First-principles data

PBEsol+DMFT gives TiBrI2 [Ama2] (+2% uniaxial deformation along [010]) a largest lasting moment of a d shell in the paramagnet of 0.854 μB, a largest instantaneous moment of a d shell of 1.540 μB and a mass enhancement of the quasiparticles of 2.201. PBEsol+DMFT gives Sr3MoS6 [C2/m] a largest lasting moment of a d shell in the paramagnet of 0.070 μB and a largest instantaneous moment of a d shell of 1.735 μB. PBEsol+DMFT gives Zr3PdNiCuAl3 [P-6] a largest lasting moment of a d shell in the paramagnet of 0.003 μB, a largest instantaneous moment of a d shell of 1.000 μB and a mass enhancement of the quasiparticles of 1.017. PBEsol+DMFT gives Gd6CoTe2 [P-62m] (-3% uniaxial deformation along [0001]) a largest lasting moment of a d shell in the paramagnet of 0.143 μB, a largest instantaneous moment of a d shell of 1.454 μB and a mass enhancement of the quasiparticles of 1.053. PBEsol+DMFT gives ZnNb2Se6 [C2/m] a largest lasting moment of a d shell in the paramagnet of 0.061 μB, a largest instantaneous moment of a d shell of 1.671 μB and a mass enhancement of the quasiparticles of 1.076. PBEsol+DMFT gives MgNiC2 [P4/nmm] a largest lasting moment of a d shell in the paramagnet of 0.025 μB, a largest instantaneous moment of a d shell of 1.003 μB and a mass enhancement of the quasiparticles of 1.182. PBEsol+DMFT gives TiVMo2O6 [R3] a largest lasting moment of a d shell in the paramagnet of 1.522 μB and a largest instantaneous moment of a d shell of 2.121 μB. PBEsol+DMFT predicts that NbCr3Al2C2 [P3m1] has a largest lasting moment of a d shell in the paramagnet of 0.482 μB, a largest instantaneous moment of a d shell of 1.978 μB and a mass enhancement of the quasiparticles of 1.348. PBEsol+DMFT gives NbPtS3Se [P3m1] a largest lasting moment of a d shell in the paramagnet of 0.212 μB, a largest instantaneous moment of a d shell of 1.696 μB and a mass enhancement of the quasiparticles of 1.143. PBEsol+DMFT gives FeCo2Sn [P4/mmm] (under biaxial strain of -1.6% in the (001) plane) a largest lasting moment of a d shell in the paramagnet of 2.489 μB and a largest instantaneous moment of a d shell of 2.696 μB. PBEsol+DMFT gives Cr7Ga3 [C2/m] (+4.5% uniaxial deformation along [010]) a largest lasting moment of a d shell in the paramagnet of 0.977 μB, a largest instantaneous moment of a d shell of 2.289 μB and a mass enhancement of the quasiparticles of 1.728. PBEsol+DMFT predicts that Cd2Mn2SSe3 [P1] has a largest lasting moment of a d shell in the paramagnet of 4.819 μB and a largest instantaneous moment of a d shell of 4.837 μB. PBEsol+DMFT predicts that MgCu2WN4 [I-42m] (+3% strain along the [100] axis, no transverse cell relaxation) has a largest lasting moment of a d shell in the paramagnet of 0.023 μB, a largest instantaneous moment of a d shell of 0.470 μB and a mass enhancement of the quasiparticles of 1.011. PBEsol+DMFT gives LaFe3O4 [Pm-3n] (fixed LaAg3O4 cell) a largest lasting moment of a d shell in the paramagnet of 3.688 μB and a largest instantaneous moment of a d shell of 3.739 μB. PBEsol+DMFT predicts that Pd4Cu5 [I4/mmm] has a largest lasting moment of a d shell in the paramagnet of 0.017 μB, a largest instantaneous moment of a d shell of 0.589 μB and a mass enhancement of the quasiparticles of 1.020. PBEsol+DMFT predicts that LaCr12 [I4/mmm] has a largest lasting moment of a d shell in the paramagnet of 0.362 μB, a largest instantaneous moment of a d shell of 2.105 μB and a mass enhancement of the quasiparticles of 1.341. PBEsol+DMFT gives Co3Ni [Pmmn] a largest lasting moment of a d shell in the paramagnet of 0.836 μB, a largest instantaneous moment of a d shell of 1.624 μB and a mass enhancement of the quasiparticles of 2.260. PBEsol+DMFT predicts that Sr3Sc2Cr2As2O5 [I4/mmm] (fixed Ba3Sc2Cr2As2O5 cell) has a largest lasting moment of a d shell in the paramagnet of 3.673 μB and a largest instantaneous moment of a d shell of 3.903 μB. PBEsol+DMFT predicts that MoC [P6_3/mmc] (fixed MoN cell) has a largest lasting moment of a d shell in the paramagnet of 0.111 μB, a largest instantaneous moment of a d shell of 1.714 μB and a mass enhancement of the quasiparticles of 1.082. PBEsol+DMFT gives Fe3GaCd2 [P4/mmm] a largest lasting moment of a d shell in the paramagnet of 2.300 μB and a largest instantaneous moment of a d shell of 2.548 μB. PBEsol+DMFT predicts that FePbSi [Ima2] (remark: not the ground state) has a largest lasting moment of a d shell in the paramagnet of 1.039 μB, a largest instantaneous moment of a d shell of 1.951 μB and a mass enhancement of the quasiparticles of 2.777. PBEsol+DMFT predicts that Y2TaNbSn2 [P-4m2] has a largest lasting moment of a d shell in the paramagnet of 0.081 μB, a largest instantaneous moment of a d shell of 1.730 μB and a mass enhancement of the quasiparticles of 1.022. PBEsol+DMFT predicts that CdCoF5 [Immm] (+3.6% shear strain between [010] and [001]) has a largest lasting moment of a d shell in the paramagnet of 3.804 μB and a largest instantaneous moment of a d shell of 3.827 μB. PBEsol+DMFT gives MnPdO4 [C2/m] a largest lasting moment of a d shell in the paramagnet of 2.949 μB and a largest instantaneous moment of a d shell of 3.149 μB.